Simulation summary

The reaction Zn* + PEt3(g) → Zn(PEt3)* at a top Zn atom (originally bonded to 4 F and 1 O) on fluorinated wurtzite ZnO(10-10) with 11.9 F/nm² (1.34 nm² cell) was studied in RPBE//r2SCAN+rVV10 (remark: not checked against measurements; a state may be metastable; the surface is metastable, as it has a lower form), where its reaction energy of the ligand's uptake equals 0.16 eV.
Within RPBE on rescaled rev-vdW-DF2 geometries, a substitutional N atom in the top layer of Mo(100) (N relaxes off the site) (remark: the same calculation in rev-vdW-DF2 missed its lab check on pure metals; metastable, as the impurity lies lower away from the site) is found to have a substitution energy of N for Mo (N referenced to gas-phase NH3 minus 3/2 H2, Mo to solid Mo) of 0.00 eV and an energy of segregation from the corresponding site 4.6 Å deep to this site (negative if favorable) of -2.76 eV.
the gas-phase dissociative electron attachment e⁻ + SiHMe3 → SiMe3 + H⁻ was studied in CCSD(T)//ωB97X-D3(BJ) (remark: not checked against measurements), where its thermodynamic energy threshold E_thr at 0 K equals 3.29 eV.
Ti-site Ru in amorphous Ti47N33O20 (mean over sites) was studied in DFT (r2SCAN) (remark: a learned potential made the glass), where its electrons lost by Ru according to Bader charge analysis equals 0.26 e, its atoms-in-molecules (AIM) volume of Ru equals 15.1 Å3, its magnetic moment of Ru equals 0.0 Bohr magnetons and its NN distance around Ru equals 2.05 Å.
a two-atom system of uncharged C and Ta in free space (lowest electronic state found, the interaction energy over the bare nuclei's repulsion) was studied in scalar-relativistic r2SCAN (remark: not checked against measurements; lacks spin-orbit coupling, which matters here), where its V(r)/[Z₁Z₂e²/(4πε₀r)] at a separation of 0.8 Å equals 0.0153, its V(r)/[Z₁Z₂e²/(4πε₀r)] at a separation of 0.9 Å equals 0.00985, its V(r)/[Z₁Z₂e²/(4πε₀r)] at a separation of 1 Å equals 0.00616, its V(r)/[Z₁Z₂e²/(4πε₀r)] at a separation of 1.1 Å equals 0.00362, its V(r)/[Z₁Z₂e²/(4πε₀r)] at a separation of 1.2 Å equals 0.00183 and its V(r)/[Z₁Z₂e²/(4πε₀r)] at a separation of 1.3 Å equals 0.000569.
one C atom filling a monovacancy 4.5 Å beneath the Pd(111) surface (C relaxes off the site) was studied in rev-vdW-DF2, where its vertical position of C above the clean surface's outermost atoms equals -3.34 Å, its deviation of the carbon atom from the regular lattice position equals 2.01 Å, its distance between C and the closest Pd atom equals 1.97 Å, its atoms-in-molecules (AIM) charge of carbon equals -0.23 e and its largest host-lattice atomic displacement u_max equals 0.09 Å.
[In(C2H7NO)2(H2O)2]3+ in water (octahedral, singlet, ligand bound by 2 alcohol OH and 2 amine N, protonated at coordinated alcohol O ×2; ligand, in any protonation state: ethanolamine) was studied in B3LYP-D4/C-PCM with 12 explicit outer waters, where its average In–N(amine) bond length equals 2.238 Å, its mean bond length from In to the ligand's alcohol OH equals 2.283 Å, its average In–O_w bond distance equals 2.196 Å, its number of hydrogen bonds donated to outer-sphere water molecules equals 8 and its number of HOH···solute hydrogen bonds from the outer waters equals 4.
I2 adsorbed on Al-terminated γ-TiAl(110) was studied in detailed balance with unit sticking on rev-vdW-DF2 (remark: this method missed its lab check on binding energies), where its log10 of the desorption rate constant in s⁻¹ at 200 °C equals 2.3, its log10 of the desorption rate constant in s⁻¹ at 300 °C equals 4.5 and its log10 of the desorption rate constant in s⁻¹ at 400 °C equals 6.0.